Calculations on the Σ3 (112)[1-10] symmetric tilt CSL boundary in CsCl-type RuAl with Ru substituted by Ta (one solute atom per 0.87 nm²) with DFT (r2SCAN) (remark: not checked against measurements; the host has moments that may be an artifact) yield a minimum segregation energy over all sites, relative to a substitutional site in bulk RuAl (negative if bound) of -0.72 eV.